First-principles data

ωB97X-D3(BJ) run on gaseous GeH2Cl⁻, singlet, anion of: chlorogermyl radical finished: net atomic charge of germanium in the Hirshfeld scheme = -0.25 e, Hirshfeld charge per H atom = -0.16 e, net atomic charge of chlorine in the Hirshfeld scheme = -0.43 e
PBE0-D3(BJ)//ωB97X-D3(BJ) run on reaction SiFClI₂(g) + e⁻ → SiFI₂⁻(g) + Cl(g) (remark: not checked against measurements) finished: thermodynamic threshold (T = 0 K) = 1.43 eV
rev-vdW-DF2 run on hydroxylated (101) face of α-cristobalite SiO₂ with 4.9 OH nm⁻² present as single silanols, band of the C-C stretch of CH bonded to two C and Hf (the higher in wavenumber of 2 such; 2 modes per cell) at the reacting site after the step O-Hf(C5H5)(NMe2)2* → O-HfH(C5H5)(NMe2)* + MeN=CH2 (earlier: HfCp(NMe2)3 binds at O-H and loses NMe2 as HNMe2), 1.6 nm² cell (remark: such values missed their lab check in r2SCAN+rVV10; the product may have lower forms) finished: intensity-weighted mean harmonic frequency = 1363 cm⁻¹
HSE06 hybrid DFT run on 4H-carborundum, Hᵢ–v_C center, in its lowest form at each charge (remark: not checked against measurements) finished: lowest principal elastic dipole moment at charge +3 and E_F = E_v (positive sign: defect expands the lattice) = -1.8 eV, intermediate principal component of the defect elastic dipole in charge state +3, Fermi energy at the valence-band maximum, positive for a defect that expands the host = 7.3 eV, maximum eigenvalue of the elastic dipole tensor P_ij for q = +3 and E_F = E_VBM (positive = expansive) = 9.1 eV
HSE06 at r2SCAN's lattice run on β-trisilicon tetranitride in P6₃/m, #176, Oᵢ–C_Si center, charge -2, C1 symmetry (remark: further local modes may be missing) finished: oxygen–carbon bond distance in the defect center = 1.214 Å
transition-state theory on r2SCAN+rVV10 run on amorphous Al2O3 with 7.2 OH per nm², Mo(CO)6 adsorbed on a full inhibitor layer of aniline (bound by aniline + OH* → C6H6N* + H2O; 4.5 per nm²), less one molecule per cell,, 1.11 nm² cell, gas at 10 Pa (remark: not checked against measurements; one patch of a glass that a learned potential made; the slab has a lower form; with estimated vibrations) finished: log10(θ) at adsorption-desorption equilibrium for the intact molecule, 250 °C, reactions ignored = -8.8
r2SCAN+rVV10//rev-vdW-DF2 run on the reaction Rh(EtCp)(chd)* + H* → Rh(chd)* + EtCpH* on Rh(111), EtCpH: 1-ethylcyclopentadiene, chd: 1,3-cyclohexadiene (remark: the same calculation in rev-vdW-DF2 missed its lab check; the path may rise further; only an estimate, as no saddle converged; the slab's lower magnetic state isn't used) finished: activation energy relative to the separately adsorbed reactants = 0.71 eV
r2SCAN meta-GGA run on AlN in P63mc, Mg on Al's site at the threading screw (c-type) dislocation, Burgers vector [0001], line along [0001], lowest core structure found, one defect per 10.0 Å of line (remark: not checked against measurements) finished: (0/-1) transition level above the bulk valence band maximum for the defect at the dislocation core = 1.63 eV, charge transition level ε(0/-1) in the bulk, relative to the VBM = 0.30 eV
HSE06 on r2SCAN+rVV10 geometries run on La-doped layered hexagonal Al₀.₆₇Sc₀.₃₃N (8.33% of cation sites, layers held flat), clamped to the wurtzite phase's (0001) plane at +3% biaxial strain, one quasi-random Al28Sc16La4N48 cell (remark: not checked against measurements) finished: E_VBM − E_VBM(wurtzite film), aligned at the anions = 0.77 eV, conduction-band edge referenced to that of the wurtzite film, with anion-site alignment = -0.65 eV
transition-state theory on ωB97M-V//PBE0-D3(BJ) run on gas-phase reaction B(iBu)Cl2 → BHCl2 + Me2C=CH2 (remark: not checked against measurements) finished: log10[k∞(200 °C)/s⁻¹] = -2.8, log10[k∞(300 °C)/s⁻¹] = -0.1, log10[k∞(400 °C)/s⁻¹] = 1.9
rev-vdW-DF2 run on solid Ga(C10H18NO2)2Cl (C10H18NO2 has SMILES CCOCCCN=C(C)C=C(C)[O-]), molecular crystal, space group P21/c, 4 formula units per primitive cell finished: dens. = 1.376 g/cc, unit cell dimension along the unique axis = 13.965 Å
r2SCAN-D4//ωB97X-D3(BJ) run on reactant adduct in the vapor-phase ligand-exchange step WOCl₄ + AlH₃ → WH(O)Cl₃ + AlH₂Cl, singlet (remark: not checked against measurements) finished: enthalpy change from the free reactants at 298 K = -104.8 kJ mol⁻¹
RPBE//rev-vdW-DF2 run on CH₃C(O)₂CHC(CH₂)O + O → CH₃C(O)₂CHC(CH)O + OH reaction with all species adsorbed on Mo(110) finished: activation energy relative to the separately adsorbed reactants = 1.61 eV
rev-vdW-DF2 run on F-transfer step from adsorbed CF₂CO to the Ru(0001) surface, CF₂CO* → CFCO* + F* finished: r(C···F) of the scissile bond in the transition structure = 1.95 Å, ν_imag of the transition state (magnitude, slab frozen) = 268 cm⁻¹, net adsorbate charge at the transition state from Bader analysis = -1.10 e, zero-point energy contribution to the forward activation barrier = -0.05 eV
rev-vdW-DF2//r2SCAN+rVV10 run on platinum (111) surface, bare before adsorption, with 1.2 × 10¹⁴ I atoms/cm² adsorbed, reaction I(g) → I(surface), 0.80 nm² cell (remark: r2SCAN+rVV10 missed its lab check; r2SCAN+rVV10's magnetism here may be an artefact) finished: mean ΔE_rxn from zero up to this coverage = -2.95 eV
r2SCAN+rVV10 run on (Pb, F) co-doped rutile TiO₂ with 1 Pb replacing Ti and 2 F replacing O in 8 formula units, lowest arrangement found, stress-free, space group Imm2 (remark: not checked against measurements) finished: average bond length at the Ti sites = 1.919 Å, d_min of Ti bonds = 1.816 Å, CN_eff(Ti) = 5.3, maximum titanium offset with respect to its site in the ideal structure = 0.57 Å, average bond length at the Pb sites = 2.415 Å, d_min of Pb bonds = 2.349 Å
r2SCAN on r2SCAN+rVV10 geometries run on hexagonal 2H-MoS₂ (P63/mmc) with Mo sites 2% occupied by V (3.7×10²⁰ dopants/cm³), bulk layered crystal, periodic array of neutral dopants, at the undoped r2SCAN+rVV10 lattice, no spin-orbit coupling (remark: not checked against measurements) finished: depth of E_F below the valence-band edge for rigid undoped-host bands with the same hole count = 0.241 eV, g(E_F) of the undoped host in the rigid-band model at equal hole concentration = 2.3e+21 per eV per cm³
PBEsol ΔSCF on r2SCAN+rVV10 geometries run on (1̄11)-oriented monoclinic ZrO₂ after surface hydroxylation (4.5 × 10¹⁴ OH/cm² in bridging sites), surface Zr atom (bonded to 6 O; 1.8 Å below the adsorbate-free surface's top heavy atom) beside reacted XeF2 (split into Xe (with no bond to the surface) and 2 × F (on Zr)), coverage 0.75 per nm² (remark: its lab check passed, but had no case like this; other products may be lower; less sure for a transition metal in a compound) finished: Zr 3d5/2 binding energy shift relative to the substrate peak = -0.01 eV
HSE06 on r2SCAN+rVV10 geometries run on free-standing (100) slab of nonpolar orthorhombic (Pbcn) HfO₂ with 6 cation layers, indexed on a 4.9 × 5.7 × 5.2 Å cell, with 1 H2O taken up on each face per 30 Å² cell (remark: this method missed its lab check; sensitive to the arrangement of H; the k-mesh can miss a band edge) finished: ionization energy from the bulk VBM averaged over both surfaces = 8.29 eV
PBEsol on HSE06 geometries run on gallium monoarsenide, v_As, charge 0, spin 1/2, about Cs symmetry, nucleus: Ga with 4 As at 2.45 to 2.46 Å, 4.13 Å from the atom with the most spin (remark: this charge is never the stable one) finished: Voronoi spin population of the atom = 0.024 electrons
ωB97X-D3(BJ) run on gaseous Ru(CO)(N2)⁺, quartet, cation of: carbonyl(dinitrogen)ruthenium finished: net atomic charge of ruthenium in the Hirshfeld scheme = 0.70 e, q_Hirshfeld(CO) = 0.13 e, Hirshfeld charge on the dinitrogen ligand = 0.17 e, Hirshfeld atomic spin population of ruthenium = 2.96, Hirshfeld spin density on the CO ligand = 0.02, Hirshfeld spin population on the dinitrogen ligand = 0.02
HSE06 ΔSCF on r2SCAN geometries run on amorphous InGaZnO₄, O atom (of a hydroxyl; neighbours Ga at 1.84 Å (which has 4 O), In at 2.12 Å (5 O); H at 1.042 Å; 1.04 Å from the defect) at interstitial H (charge +1; as a hydroxyl; nearest metals Ga at 2.3 Å, In at 2.7 Å, In at 2.8 Å, Ga at 2.8 Å and In at 3.0 Å) (remark: a learned potential made the glass; without the cell's charged background, about 0.2 eV higher per unit of positive charge) finished: O 1s core-level shift (CLS) from the mean O binding energy in the pristine film = 1.35 eV
r2SCAN with half a core hole run on amorphous multicomponent oxide with In, Ga and Zn cations in a mole ratio of 1:1:4, O atom (neighbours Ga at 1.84 Å (which has 4 O), Zn at 1.99 Å (4 O), Zn at 2.02 Å (4 O)), defect-free, quenched sample 1, 1 eV broadening, energy scale calibrated to ZnO's measured peak (remark: not checked against measurements; a learned potential made the glass) finished: O K-edge XAS peak cross-section (1st of 4 peaks) = 1.05 Mb, σ_abs at O K-edge peak 2 of 4 = 0.87 Mb, O K-edge absorption cross section at the 3rd of 4 peaks = 0.89 Mb, peak absorption cross section σ_peak at the oxygen K edge (4th peak out of 4) = 0.61 Mb
r2SCAN+rVV10 run on H-covered Si(001)-(2×1) with rebonded SB step edges, apart from the reacting sites, reaction AsH3(g) → AsH2* + H* (dissociative adsorption) at the two atoms of the upper terrace's last dimer (bare Si and bare Si), 4.73 nm² cell finished: zero-point energy correction to the activation energy from the adsorbed state = -0.08 eV, ΔE_ZPE of the TS with respect to the separated reactants = -0.01 eV, ΔZPE_ads before reaction = 0.07 eV, change in zero-point energy from the separated reactants to the product = 0.06 eV